Compound; Symmetry; Case; Functional; Remark; Result; expt.
rhombohedral Gd10Lu3Sc3O24; R3, #146; -; r²SCAN+U ΔSCF, scaled to measurement; -; estimated energy of Ce³⁺'s lowest 4f-5d absorption 2.26 eV; -
cubic Ni12Ga4B; Im-3m, #229; (111) face, slab: large; r²SCAN; -; "adsorption energy of H2O by r2SCAN -0.53 eV; adsorption energy of NH3 by r2SCAN -1.27 eV; adsorption energy of H2O less that of NH3 by r2SCAN 0.75 eV"; -
hexagonal CuAg5; P-62m, #189; (0001) face; the study of adsorption in HSE06+D4 (starting from r²SCAN's structures); -; "adsorption energy of H by HSE06+D4 -0.09 eV; adsorption energy of CO by HSE06+D4 -0.85 eV; adsorption energy of H less that of CO by HSE06+D4 0.75 eV"; -
rhombohedral Zn2P2S6; R-3, #148; -; optB86b-vdW; -; theoretical band gap 1.99 eV; Zn2P2S6 (C2/m): optical gap 3.4 eV
monoclinic ordered Ca2Ge0.5Si0.5; P21/m, #11; (100) face; r²SCAN; on (100), with the saddle 0.21 eV below the gas; barrier to splitting gaseous NH3 in r2SCAN 0.00 eV; -
tetragonal BeV2O6; I41/acd, #142; -; r²SCAN; -; "density 2.34 g/cm³; cohesive energy 5.93 eV/atom"; -
NaDyO2; R-3m; -; r²SCAN, averaged at 300 K, over all directions; -; mean hole mass 2.99 mₑ; -
triclinic CuFe5O9; P-1, #2; -; r²SCAN+U; -; "density 5.38 g/cm³; energy above competing phases 15 meV/atom"; -
hexagonal La2O3; P-3m1; (01-11) surface; r²SCAN; -; adsorption energy of whole H2 in r2SCAN -0.09 eV; -
rhombohedral Ga7Se10; R32, #155; (10-10) face, slab: large; the study of adsorption in HSE06+D4 (starting from r²SCAN's structures); -; adsorption energy of CO by HSE06+D4 -0.71 eV; -
tetragonal Li9WN5; I-4, #82; -; a fit to the RPA's screening (on r²SCAN's bands); -; inverse range of the screening 1.29 Å⁻¹; -
cubic Ba4Fe6O12Te; I-43m, #217; -; r²SCAN+U+rVV10; -; energy of formation -2.12 eV per atom; -
rhombohedral KScSe2; R-3m, #166; neutral point defect V_{Sc}; r²SCAN; -; change of the net moment by a vacancy 0.89 μB; -
tetragonal MgNi2H3; I4/mmm, #139; -; r²SCAN; -; bulk modulus 135 GPa; -
hexagonal Ag3Sb; P63/mmc, #194; -; PBEsol; -; net moment 0.00 μB per atom; -
orthorhombic PdPt2Sn3S3; Pca21, #29; -; r²SCAN+rVV10; -; volume 19.3 Å³ per atom; -
cubic WS3; Im-3, #204; -; r²SCAN; -; energy of formation -0.36 eV per atom; -
triclinic Bi6TiF22; P-1, #2; -; G0W0@r²SCAN (with r²SCAN's spin-orbit coupling added); -; "theoretical least direct gap by G0W0 with spin-orbit coupling 6.83 eV; theoretical excess of the least direct gap over the band gap by G0W0 with spin-orbit coupling 0.00 eV"; -
Sr2Ir5Ga2; R-3m; -; r²SCAN; -; bulk modulus 165 GPa; -
tetragonal Mg4AlSbTe4; I-4, #82; -; r²SCAN+rVV10; -; "shear modulus 14 GPa; Young's modulus 39 GPa"; -
δ3-MoN; -; no spin; r²SCAN; -; "density 9.09 g/cm³; cohesive energy 5.72 eV/atom; states at Fermi level 0.338 per eV per atom"; MoN (phase not stated): density 9180 kg/m³
monoclinic Pb3O4; P21/c, #14; -; r²SCAN; -; "density 8.45 g/cm³; energy above competing phases 48 meV/atom; cohesive energy 3.95 eV/atom"; "Pb3O4 (minium, P42/mbc): density 9.1 g/cm³ (given as specific gravity); Pb3O4 (tetragonal, P42/mbc): cohesive energy 3.3927 eV per atom (0 K)"
Y2ScNi; Pnma; -; r²SCAN; -; bulk modulus 57 GPa; -
trigonal Ti5Ta2Si2N10; P-3m1, #164; no spin; r²SCAN; -; "density 6.91 g/cm³; cohesive energy 6.61 eV/atom; states at Fermi level 0.275 per eV per atom"; -
monoclinic Sc2Nb2N5H; C2, #5; (30-1) face; r²SCAN; -; work function 2.61 eV; -
double perovskite Ba2ScSbO6; -; (100) face; G0W0@r²SCAN, with the vacuum from r²SCAN; -; "ionisation energy by G0W0 at the most stable face 6.25 eV; electron affinity by G0W0 0.17 eV"; -
orthorhombic Nb5N6; Cmmm, #65; -; r²SCAN; -; energy of formation -1.19 eV per atom; -
hexagonal ordered GeTe0.5S0.5; P63mc, #186; (21-30) face; r²SCAN; -; surface energy 0.24 J/m²; -
MgIrO4; P21/c; neutral O vacancy; r²SCAN; -; change of the net moment by a vacancy 0.93 μB; -
tetragonal ZrAl2Ge; I4/mmm, #139; (110) face; r²SCAN; -; work function 4.10 eV; -
monoclinic GdCu8Cd3GaGe3Te4Se12; Pm, #6; -; r²SCAN+rVV10; -; "density 5.94 g/cm³; energy above competing phases 57 meV/atom; cohesive energy 3.53 eV/atom"; -
rhombohedral VB2; R-3m, #166; (10-17) face; r²SCAN; -; surface energy 3.12 J/m²; -